First-principles data

NiPd3Si4(012) surface (P2_1/m) by the study of adsorption in HSE06+D4 (starting from r²SCAN's structures) → adsorption energy of CO by HSE06+D4 -0.93 eV
K2NiF4-type barium orthoplumbate(001) surface, slab: large by the study of adsorption in HSE06+D4 (starting from r²SCAN's structures) → adsorption energy of CO by HSE06+D4 -0.85 eV
MnC2O4·2H2O(100) surface (C2/c) by the study of adsorption in HSE06+D4 (starting from r²SCAN's structures) → adsorption energy of CO by HSE06+D4 -0.21 eV
BeZnSi2As4(010) surface (Pc) by the study of adsorption in HSE06+D4 (starting from r²SCAN's structures) → adsorption energy of CO by HSE06+D4 -0.43 eV
Cu2TiCl6 (P-1), (001) surface, slab: large by the study of adsorption in HSE06+D4 (starting from r²SCAN+rVV10's structures) → adsorption energy of CO by HSE06+D4 -0.58 eV
AgCuReCl6(001) surface (P2_1), slab: large by the study of adsorption in HSE06+D4 (starting from r²SCAN+rVV10's structures) → adsorption energy of CO by HSE06+D4 -0.53 eV
NiPd2Si3(100) surface (P2_1/c) by the study of adsorption in HSE06+D4 (starting from r²SCAN's structures) → adsorption energy of CO by HSE06+D4 -0.63 eV
SrCuSbSeS2(110) surface (Pmn2_1), slab: large by the study of adsorption in HSE06+D4 (starting from r²SCAN+rVV10's structures) → adsorption energy of CO by HSE06+D4 -0.76 eV